First-principles data

formula, system, theory, remark, initial-state Ga 1s core-level binding energy shift relative to the Ga average in the defect-free film [eV], "initial-state contribution to the Ga 1s binding energy shift, referenced to the same atom with no defect present [eV]"
amorphous InGaZnO4 with a low mass density of 5.53 g cm⁻³, "Ga atom (bonded to 4 O; 2.48 Å from the defect) at an O vacancy (charge 0; the missing O was bonded to 1 In and 2 Ga; nearest metals Ga at 1.6 Å, In at 1.7 Å, Ga at 2.5 Å, Zn at 3.0 Å and Ga at 3.5 Å)", DFT (r2SCAN), not checked against measurements; a learned potential made the glass; with the core hole its sign may differ, 0.14, 0.21